First-principles data

Formula & Space group & Theory & Result \\
\hline
AgPd$_{14}$Ge & Amm2, orthorhombic & DFT (r2SCAN) & average Bader volume per Pd atom 15.2 Å3; average Bader volume per Ag atom 14.5 Å3; average Bader volume per Ge atom 13.7 Å3 \\
Cs5SiP3 & Pnma & r2SCAN+rVV10 & effective mass of electrons 1.70 m_e \\